* hexagonal TiTa₄N₆ [P6₃22]: r2SCAN ρ 11.95 g cm⁻³, signed distance to the hull of all other phases (positive above) -25 meV/atom, E_coh 7.40 eV/atom, N(E_F) 0.07 per eV per atom
* monoclinic Na₂SnGeS₃ [Cm]: r2SCAN ρ 3.29 g cm⁻³, signed distance to the hull of all other phases (positive above) 59 meV/atom, E_coh 3.42 eV/atom
* HfNb2S9 [P21/m]: rVV10 ρ 4.66 g cm⁻³, signed distance to the hull of all other phases (positive above) 41 meV/atom, N(E_F) 0.27 per eV per atom
* La4InS3 [Pm-3m]: r2SCAN ρ 5.65 g cm⁻³, signed distance to the hull of all other phases (positive above) 86 meV/atom, E_coh 5.27 eV/atom, N(E_F) 0.29 per eV per atom
* rhombohedral BiAlSe₂ [R-3m]: r2SCAN ρ 6.51 g cm⁻³, signed distance to the hull of all other phases (positive above) 94 meV/atom, E_coh 3.40 eV/atom, N(E_F) 0.13 per eV per atom
* CsCl-type ScCo: r2SCAN ρ 5.58 g cm⁻³, signed distance to the hull of all other phases (positive above) -77 meV/atom, E_coh 4.67 eV/atom, N(E_F) 0.28 per eV per atom
* monoclinic WMoO₄ [P2/c]: r2SCAN+U ρ 8.10 g cm⁻³, signed distance to the hull of all other phases (positive above) 62 meV/atom
* monoclinic barium bismuthate [C2/m]: r2SCAN ρ 7.90 g cm⁻³, E_coh 4.56 eV/atom; vs experimental value: BaBiO3 (orthorhombic): density = 7.88 g/cm³
* Sc2Au2SnSi [R3m]: r2SCAN ρ 8.31 g cm⁻³, signed distance to the hull of all other phases (positive above) 54 meV/atom, E_coh 4.58 eV/atom
* orthorhombic BaAu₂SnTe₄ [C222₁]: r2SCAN ρ 6.87 g cm⁻³, signed distance to the hull of all other phases (positive above) -11 meV/atom, E_coh 3.30 eV/atom
* monoclinic CsCuO [P2₁/c]: r2SCAN+U ρ 4.84 g cm⁻³, signed distance to the hull of all other phases (positive above) 15 meV/atom
* orthorhombic Zr₃Zn₄Al₅ [Pmmm]: r2SCAN ρ 5.57 g cm⁻³, signed distance to the hull of all other phases (positive above) 6 meV/atom, E_coh 3.90 eV/atom, N(E_F) 0.26 per eV per atom
* tetragonal TlYS₄ [I4/mcm]: r2SCAN+rVV10 ρ 5.06 g cm⁻³, signed distance to the hull of all other phases (positive above) 12 meV/atom, E_coh 4.31 eV/atom
* orthorhombic AgCuHgZnBr₆ [P222₁]: r2SCAN+rVV10 ρ 5.35 g cm⁻³, signed distance to the hull of all other phases (positive above) 38 meV/atom, E_coh 2.45 eV/atom
* Tb2Ni6ZnAl8Si [Cmmm]: r2SCAN ρ 6.07 g cm⁻³, N(E_F) 0.307 per eV per atom
* triclinic Zn₁₁SiSb₁₀ [P1]: r2SCAN ρ 6.24 g cm⁻³, E_coh 2.13 eV/atom
* Na2ZnPbSn4 [P1]: r2SCAN ρ 5.68 g cm⁻³, signed distance to the hull of all other phases (positive above) 25 meV/atom, E_coh 2.58 eV/atom
* cubic Li₂InSb [Fm-3m]: r2SCAN+rVV10 ρ 5.03 g cm⁻³, signed distance to the hull of all other phases (positive above) 87 meV/atom, E_coh 2.60 eV/atom, N(E_F) 0.02 per eV per atom
* hexagonal calcium disilicide [P6₃/mmc]: HSE06+D3 ρ 2.49 g cm⁻³, signed distance to the hull of all other phases (positive above) 65 meV/atom; vs experimental value: CaSi2 (R-3m): density = 2.5 g/cm³ (298 K)
* orthorhombic Cu₂ZnSnSe₂S₂ [Fmm2]: r2SCAN ρ 5.17 g cm⁻³, signed distance to the hull of all other phases (positive above) 21 meV/atom, E_coh 3.45 eV/atom
* rhombohedral Fr₂Rb₂Se [R-3m]: r2SCAN ρ 3.17 g cm⁻³
* TiSnF6 [P1]: r2SCAN ρ 4.03 g cm⁻³, signed distance to the hull of all other phases (positive above) 15 meV/atom, E_coh 4.85 eV/atom
* monoclinic Cs₂BiSb [P2₁/c]: r2SCAN+rVV10 ρ 5.20 g cm⁻³, signed distance to the hull of all other phases (positive above) 2 meV/atom, E_coh 2.30 eV/atom
* Ti2GaC MAX phase [P63/mmc]: r2SCAN ρ 5.41 g cm⁻³, signed distance to the hull of all other phases (positive above) -18 meV/atom, E_coh 5.80 eV/atom, N(E_F) 0.31 per eV per atom
* MnAlSi [Fdd2]: r2SCAN+rVV10 ρ 4.96 g cm⁻³, signed distance to the hull of all other phases (positive above) 64 meV/atom, E_coh 4.29 eV/atom
* tetragonal Ta₉Fe₂₁Al₁₀ [P4/m]: r2SCAN ρ 10.22 g cm⁻³, signed distance to the hull of all other phases (positive above) 36 meV/atom, E_coh 5.38 eV/atom, N(E_F) 0.15 per eV per atom
* Cu2In2O5 [Pna21]: r2SCAN+U ρ 6.77 g cm⁻³, signed distance to the hull of all other phases (positive above) 10 meV/atom
* triclinic Mn₇FeNO₁₇ [P1]: r2SCAN+U ρ 4.37 g cm⁻³, signed distance to the hull of all other phases (positive above) 28 meV/atom
* tetragonal MgNb₆In₂ [I4/mmm]: r2SCAN ρ 7.82 g cm⁻³, signed distance to the hull of all other phases (positive above) 50 meV/atom, E_coh 5.04 eV/atom, N(E_F) 0.81 per eV per atom
* tetragonal Li₄Bi₂O [I4/mmm]: vdW-DF3-opt2 ρ 6.33 g cm⁻³, signed distance to the hull of all other phases (positive above) 193 meV/atom, N(E_F) 0.20 per eV per atom
* orthorhombic K₃Cu₅Se₅ [C222₁]: r2SCAN+rVV10 ρ 3.86 g cm⁻³, signed distance to the hull of all other phases (positive above) 117 meV/atom, E_coh 3.41 eV/atom, N(E_F) 0.25 per eV per atom
* tetragonal K₂Na₂HgSb₂ [P4₂/mbc]: r2SCAN ρ 3.59 g cm⁻³, E_coh 1.70 eV/atom